Computed values

Calculations on Ti$_2$CuZnSi$_2$ in Pmn2$_1$, no. 31 with r²SCAN yield a density of 5.54 g/cm^3, an energy relative to the most stable decomposition products of 68 meV/atom, a cohesion energy of 4.51 eV per atom and a density of states at the Fermi level of 0.46 per eV per atom.